Calculated properties

When a free-standing ZrO$_2$ slab (parent phase: polar orthorhombic Pca21, orientation: (111), cation layers: 5) (c as the polar axis, unpassivated) is calculated with r2SCAN+rVV10 (remark: not checked against measurements), the E(parent bulk) − E(monoclinic P21/c bulk) is 34.8 meV per cation and the vacuum level on the side the polarization points toward minus that on the opposite side is -1.44 eV.
We ran RPBE//rev-vdW-DF2 on H loss from CH$_3$CH$_2$CH$_2$* to give CH$_3$CH$_2$CH* and H* on the Si-terminated (10$\bar{1}$1) facet of hexagonal-phase MoSi$_2$ (remark: not checked against measurements) and found that its reaction energy with each species adsorbed separately is -0.04 eV.
We ran PBE0-D3(BJ)//ωB97X-D3(BJ) on electron-induced heterolysis of gas-phase W(N$_2$) into the W anion and the N$_2$ cation (remark: not checked against measurements; includes a large, rough spin-orbit shift; a ground state's spin is unsure) and found that its thermochemical threshold at 0 K is 15.50 eV.
We ran optB88-vdW//r2SCAN+rVV10 on a full inhibitor layer of aniline (bound by aniline + OH* → C6H6N* + H2O) on amorphous TiO2 with 4.1 OH per nm² (1.46 nm² cell, 2.7 molecules per nm²) (remark: r2SCAN+rVV10 missed its lab check on layers' densities and losses; one patch of a glass that a learned potential made; the full layer is unfavourable at 200 °C and 100 Pa) and found that its average energy change of the reaction per molecule is 0.19 eV and its adsorption reaction energy of the weakest-bound molecule in the layer (negative = exothermic) is 0.14 eV.
We ran scalar-relativistic r2SCAN on a neutral Mg atom interacting with a neutral Sb atom in vacuum (lowest-energy electronic state found) (remark: the basis may hold a barely bound electron too tightly) and found that its energy of the next electron configuration found above the lowest at 0.4 Å separation is 0.72 eV.
We ran HSE06 ΔSCF on r2SCAN+rVV10 geometries on a surface O atom (bonded to 2 Al, and to Si of the adsorbate; accepting an H bond from O; 0.1 Å above the adsorbate-free surface's top heavy atom) beside the adsorbed product of the step O-H* + SiH(NMe2)3 → O-SiH(NMe2)2* + HNMe2 on hydroxyl-covered (0001) face of alpha-Al$_2$O$_3$ bearing 15.3 bridged OH groups per square nanometre (adsorbed at a surface density of 0.73 × 10¹⁴ per cm²) (remark: its lab check passed, but had no case like this; the product may have lower forms) and found that its O 1s binding energy (referenced to the vacuum level of the adsorbate-free surface, calibrated to one measured line) is 535.02 eV and its ΔE$_B$(O 1s) relative to the substrate line is 0.87 eV.
We ran ωB97X-D3(BJ) on the transition state of the gas-phase abstraction Mo(PhEt)2 + H → Mo(cyclo[C(CH2CH2)CHCHCHCHCH])(PhEt) + H2 (doublet path; PhEt: ethylbenzene) and found that its modulus of the imaginary frequency ω‡ is 1348 cm⁻¹, its Hirshfeld charge of the first reactant fragment is 0.03 e and its net spin population (α − β) on the first reactant moiety is 0.62.
We ran r2SCAN ΔSCF on HSE06 geometries on the mean line of the regular O atoms inside the amorphous In3GaZn2O8 in a stack of amorphous HfO$_2$ film on amorphous In$_3$GaZn$_2$O$_8$ (remark: one small model of the interface) and found that its E$_{CL}$(O 1s) − E$_{VBM}$(a-In$_3$GaZn$_2$O$_8$) on a binding-energy scale calibrated to one measured line is 528.68 eV.